DFT results

| crystal | symmetry | case | theory | remark | result |
|---|---|---|---|---|---|
| orthorhombic DyMoB4 | Pbam | - | DFT (r2SCAN) | without LO-TO splitting | highest phonon wavenumber at q = 0 (without LO–TO splitting) 875 cm⁻¹ |
| monoclinic Cu2NiGeO4 | P2/m | for T = 300 K | r²SCAN+U | - | lattice thermal conductivity κ_L in the a direction 19 W/(m K); κ_L along b 20 W/(m K); lattice thermal conductivity along the c axis 41 W/(m K) |